gallium monophosphide, substitutional tin on the phosphorus site (SnP), net spin 2 μB at charge +1 and 1 μB at charge 0; DD-r²SCAN (remark: the spin is unsure); mass-weighted lattice relaxation ΔQ between the +1 and 0 charge states: 1.87 amu^½ Å; max. atomic displacement, +1/0: 0.10 Å